Calculated properties

bare Co(0001), surface Co atom (bonded to 9 Co, and to Al of the adsorbate; level with the adsorbate-free surface's top heavy atom; one of 3 alike) beside reacted AlHMe2 (split into CH3Al (on Co), H (on Co) and CH3 (on Co)), coverage 1.19 per nm² | RPBE ΔSCF on r2SCAN+rVV10 geometries (remark: its lab check passed, but had no case like this; its calibration, in a metal, may not carry over; other products may be lower; about the mean of a spin-split line) | core-level Co 2p3/2 binding energy (from the Fermi level, calibrated to one measured line) 778.19 eV